DFT results

S_{i} migration in IGZO (space group P2/m, no. 10) (with its cations ordered, path: the lowest for long-range travel along one line, charge +2) was studied in HSE06 (remark: a rival form or path lies close; not checked against measurements), where its activation volume for migration (positive when the barrier increases with pressure) equals 4.7 Å^3, its ∂E_m/∂ε_biax in the (001) plane, tensile strain positive equals 135 meV/% and its strain sensitivity of the diffusion (migration) barrier, ∂E_m/∂ε, uniaxial stress along [100], tension positive equals 59 meV/%.
bare Cu(100) following iodine adsorption, 11.8 × 10¹⁴ cm⁻² I added (A = 1.01 nm² per surface cell) was studied in RPBE//r2SCAN+rVV10 (remark: a rebuilt layer, which a real surface needn't reach; r2SCAN+rVV10 missed its lab check on level shifts), where its Φ equals 5.54 eV and its work function change upon surface modification equals 1.20 eV.
Within r2SCAN with semicore states, an O atom (bonded to 3 Ga at 1.92 to 2.03 Å) in amorphous Ga2O3 (defect-free, quenched sample 2) (remark: such values missed their lab check; a learned potential made the glass) is found to have a nuclear quadrupole coupling constant C_Q of ¹⁷O of 3.37 MHz.
Within ωB97M(2)//PBE0-D3(BJ), the gas-phase reaction AlMe2(StBu) → AlMe2(SH) + Me2C=CH2 (remark: not checked against measurements) is found to have a heat of reaction at 298 K (ΔH, negative if exothermic) of 66.4 kJ/mol.
non-polar orthorhombic HfO2 (space group Pbcn) doped with 12.5 cat.% Bi and charge-balanced by oxygen vacancies on 3.12% of oxygen sites (cell and ions relaxed to zero stress, single Hf28Bi4O62 SQS cell) was studied in HSE06 on r2SCAN+rVV10 geometries (remark: not checked against measurements), where its calculated bandgap (counting any defect levels) equals 4.0 eV.
Within HSE06 on r2SCAN geometries, an extra Cu atom in amorphous ZnSnO3 (charge -1, Fermi level at mid-gap, mean over cells' lowest sites) (remark: not checked against measurements; a learned potential made the glass; charge or spin leaves the guest in some cells; an electronic state is unsure) is found to have a solution energy referenced to the isolated Cu atom of -1.30 eV.
ZrPtGa (space group P-62c, no. 190) (r2SCAN-optimized geometry) was studied in HSE06, where its average Fermi velocity equals 2.93 ×10⁵ m/s.
A surface Mo atom (bonded to 10 Mo, and to 2 N of the adsorbate; level with the adsorbate-free surface's top heavy atom; one of 2 alike) beside intact adsorbed N2 on pristine Mo(110) (areal coverage of 0.89 per square nanometer) was studied in r2SCAN on r2SCAN+rVV10 geometries, where its ground-state Bader charge of Mo equals 0.32 e and its Bader charge on core-ionised Mo, counting the hole's positive charge equals -0.11 e.
surface-bound CH on the (211) facet of iridium (lateral cell area: 1.09 nm²) was studied in optB88-vdW//rev-vdW-DF2, where its E_f per adsorbate at 0.9 nm⁻² (average, referenced to CH4(g) and H2(g)) equals 0.51 eV, its E_f per adsorbate at 3.7 nm⁻² (average, referenced to CH4(g) and H2(g)) equals 0.60 eV, its E_f per adsorbate at 5.5 nm⁻² (average, referenced to CH4(g) and H2(g)) equals 0.62 eV, its E_f per adsorbate at 7.3 nm⁻² (average, referenced to CH4(g) and H2(g)) equals 0.71 eV, its E_f per adsorbate at 9.1 nm⁻² (average, referenced to CH4(g) and H2(g)) equals 0.83 eV and its E_f per adsorbate at 11.0 nm⁻² (average, referenced to CH4(g) and H2(g)) equals 0.93 eV.
The recoil ejection of N from the surface of rearranged form of bare β-Si3N4(0001) (kick along the outward normal to the N atom, which has 2 N-Si bonds to the surface and is outermost, 1.50 nm² cell at 0 K) was studied in r2SCAN (remark: not checked against measurements), where its E_removal (neutral N to infinite separation, unrelaxed) equals 7.46 eV.
Within RPBE//r2SCAN+rVV10, the etch step (*Si)(*SiH)2SiCl + HCl(g) → (*Si)(*SiH)SiCl2 + *SiH2 (HCl breaking the Si-Si chain bond) on Si(110), with one H on each top Si atom (1.25 nm² cell) (remark: not checked against measurements) is found to have an adsorption energy E_ads before reaction (negative = exothermic) of 0.01 eV and a reaction energy ΔE_r (product relative to isolated reactants) of 1.52 eV.
Within r2SCAN on r2SCAN+rVV10 geometries, the reaction Si-CH3 + CH3OH → Si-OCH3 + CH4 of one molecule with one Si-CH3 bond in organosilicate glass (SiCOH) with two methyl groups to three Si (modelled as Si27C18O45H54) (at one 1.83 Å bond picked as typical, with the attacked Si bonded to 3 O and 1 C, and the leaving C to 3 H and 1 Si at angles of 108°, 111° and 113° to the bond) (remark: barely checked against measurements; the glass is a bond-switching model; probably about 0.2 eV too low, to judge by coupled cluster on molecules) is found to have a transition state energy E_TS (referenced to the free gas and pristine glass) of 2.09 eV and an energy barrier relative to the most stable pre-reaction complex at the bond of 1.84 eV.
the decomposition of adsorbed cyclo[CH2CH2CH2CHCHCH] to adsorbed 1,3-cyclohexadiene and adsorbed H on Co(0001) (chd: 1,3-cyclohexadiene) was studied in rev-vdW-DF2 (remark: this method missed its lab check), where its activation energy (E_a) relative to the adsorbed reactant state equals 0.42 eV.
D022 HfGa3 (space group I4/mmm, no. 139) (r2SCAN-optimized geometry) was studied in r2SCAN + SOC, where its average Fermi velocity equals 9.40 ×10⁵ m/s.
RP-structured Sr3Ti2O7 ((001) film clamped to the lattice of SrMoO3, space group Cmc21, the ideal Ruddlesden-Popper cell's axes a ≤ b, single domain at 0 K and fixed strain) was studied in LDA (remark: the same calculation in r2SCAN+rVV10 missed its lab check; functionals give different space groups; the cell is polar, so this may be a frozen ferroelectric's response), where its lowest principal static k-value equals 23.3, its intermediate principal static relative permittivity equals 173 and its maximum static dielectric eigenvalue ε_max equals 228.
CaF2 (space group Fm-3m) (fluorite-type structure, in tension along [110], other stresses relaxed) was studied in PBEsol, where its true stress σ at a tensile strain of 1% equals 0.95 GPa, its true stress σ at a tensile strain of 2.5% equals 2.31 GPa, its true stress σ at a tensile strain of 5% equals 4.40 GPa, its true stress σ at a tensile strain of 7.5% equals 6.25 GPa and its true stress σ at a tensile strain of 10% equals 7.81 GPa.